DFT results

interstitial Ru in amorphous Si2N2O, in charge state -1, EF = (E_VBM + E_CBM)/2, averaged over the most favourable site per cell by HSE06 on r²SCAN geometries (remark: not checked against measurements; a learned potential made the glass; the guest binds to a flaw of the glass in some cells; the glass settled further in some cells) -> solution energy (against a free Ru atom) -2.91 eV
BaRu4Sb12 [Im-3], r2SCAN structure by r²SCAN+SOC + Boltzmann transport with a constant mean free path (remark: not checked against measurements) -> transverse orbital magnetoresistance Δρ/ρ (averaged over three axes, with field times mean free path at 100 T nm) 2.8 %, transverse orbital magnetoresistance Δρ/ρ (averaged over three axes, with field times mean free path at 1000 T nm) 71 %, longitudinal orbital magnetoresistance Δρ/ρ (averaged over three axes, with field times mean free path at 100 T nm) 0.99 %, longitudinal orbital magnetoresistance Δρ/ρ (averaged over three axes, with field times mean free path at 1000 T nm) 15 %
the reaction Si3H8* + Br* → SiH3SiH2SiH2* + HBr* on Si-terminated C49-TiSi2(021) (axes a < c < b) by RPBE//rev-vdW-DF2 (remark: an adsorbate has partly split) -> activation barrier from the separately adsorbed reactants 0.97 eV
low-density amorphous InGaZnO4 (5.24 g/cm³), O atom (bonded to 1 In and 2 Zn at 1.91 to 2.01 Å), quenched sample no. 6, free of defects by HSE06 on r²SCAN geometries (remark: such values missed their lab check; a learned potential made the glass; the sign means little, as η is near 1) -> quadrupole coupling C_Q of ¹⁷O -4.90 MHz
RuO4(ads) → RuO3(ads) + O(ads) on Al-terminated RuAl(100) by RPBE//rev-vdW-DF2 (remark: the barrier may be too low, as DFT didn't follow the whole path) -> energy of the transition state relative to the gas-phase reactant -5.51 eV
zinc-blende SiGe [F-43m], S on Si's site, an ordered alloy, net spin 0 μB at charge +2 and 1 μB at charge +1 by HSE06 (remark: such values missed their lab check) -> relaxation energy (charge +2, from the geometry of charge +1) 0.03 eV, Huang Rhys factor (charge +2, from the geometry of charge +1) 1.2, effective phonon energy (charge +2, along the +2/+1 configuration coordinate) 27 meV, relaxation energy (charge +1, from the geometry of charge +2) 0.03 eV, Huang Rhys factor (charge +1, from the geometry of charge +2) 1.2, effective phonon energy (charge +1, along the +2/+1 configuration coordinate) 27 meV
the reaction AlH2Cl* → AlHCl* + H* on Al/Rh-terminated RhAl(110) by harmonic transition-state theory on optB88-vdW//rev-vdW-DF2 (remark: the same calculation in rev-vdW-DF2 missed its lab check on barriers; a bond is so stretched that an adsorbate may be little more than its pieces; an earlier saddle may be higher) -> log10 of the backward rate constant in s⁻¹ (300 °C, per site at unit coverages) 11.8
amorphous SiO2 surface with an OH density of 4.1 nm⁻², reaction O-[C6H15Si]* + MoCl5 → O-MoCl4* + [C6H15Si]Cl at a full inhibitor layer of butyl(dimethylamino)dimethylsilane (bound by SiMe2(nBu)(NMe2) + H* → SiC6H15* + C2H7N; 2.1 per nm²), less one molecule per cell,, 1.45 nm² surface unit cell by HSE06-D3(BJ)//r²SCAN+rVV10 (remark: not checked against measurements; one patch of a glass that a learned potential made; the slab has a lower form) -> transition-state energy (relative to the separated reactants) 1.40 eV, activation barrier (from the adsorbed state) 2.28 eV, reaction energy (from the separated reactants to the adsorbed products) -0.11 eV, reaction energy (from the separated reactants to the separated products) 0.05 eV
Ta(NMe2)5 adsorbed on bare AlN(10-10), coverage 0.59 per nm², reacted: split into TaC8H24N4 (on Al and N) and C2H6N (on Al), 1 Ta-N bond opened by RPBE-D3//r²SCAN+rVV10 (remark: not checked against measurements; other products may be lower) -> reactive adsorption energy from the gas (negative if exothermic) -4.85 eV
wurtzite ZnO [P63mc], vacancy of O next to a vacancy of O, in its lowest form at each charge by r²SCAN (remark: the pair may not be bound; its two charges lie on unlike sites or axes; not checked against measurements) -> transition level above valence band (+2/0) 0.85 eV, pressure coefficient of the transition level's height above the valence band (+2/0) -72 meV/GPa, pressure coefficient of the transition level's depth below the conduction band (+2/0) 82 meV/GPa
diamond (C), Ce_C center, neutral charge state, defect density 1×10²⁰ cm⁻³ by HSE06 (partly with r²SCAN force constants) + T-matrix and Boltzmann transport (remark: the same calculation in r2SCAN missed its lab check; from a small supercell, whose images affect the defect strongly) -> mean phonon-defect scattering rate from the mass change alone (4 THz) 9.5 ns⁻¹, mean phonon-defect scattering rate from the mass change alone (6 THz) 260 ns⁻¹, mean phonon-defect scattering rate from the mass change alone (8 THz) 690 ns⁻¹, mean phonon-defect scattering rate from the mass change alone (12 THz) 95 ns⁻¹, mean phonon-defect scattering rate from the mass change alone (16 THz) 59 ns⁻¹, mean phonon-defect scattering rate from the mass change alone (24 THz) 75 ns⁻¹
hydroxylated monoclinic HfO2(-111) with 2.3 terminal OH, 2.3 bridging OH and 2.3 H2O per nm², with O2 adsorbed, intact molecule, surface coverage 0.76 nm^-2 by RPBE-D3//r²SCAN+rVV10 (remark: not checked against measurements) -> adsorption energy (negative if bound) -0.09 eV